Calculated properties

According to r2SCAN molecular dynamics, the recoil ejection of SiF2 from the surface of α-quartz SiO2(0001) with 9.7 geminal silanols per nm², then modified (OH replaced by F: 6.3 per nm²) (kick along the outward normal to the group SiF2 as a whole, which has 2 Si-O bonds to the surface and whose Si lies 1.28 Å below the highest atom, 1.44 nm² cell at 0 K, one trajectory after a recoil of 17.77 eV) (remark: may be off, as the trajectory didn't conserve energy well) has a change in SiF2 height from 0 to 7.51 fs of 0.53 angstrom, a change in SiF2 height from 0 to 16.49 fs of 1.07 angstrom, a change in SiF2 height from 0 to 26.23 fs of 1.53 angstrom, a change in SiF2 height from 0 to 42.73 fs of 2.03 angstrom, a change in SiF2 height from 0 to 84.73 fs of 2.50 angstrom and a change in SiF2 height from 0 to 200.23 fs of 3.00 angstrom.